Task: estimate the DFT (PBEsol) result for Bi4CuAu3 (P2/m).
Answer: mean distance from the Bi site to its 6 nearest neighbours 2.944 Å

Q: What does r2SCAN meta-GGA give for BiTaAl2O8 (P2)?
A: The mean distance from the Bi site to its 6 nearest neighbours is 2.111 Å.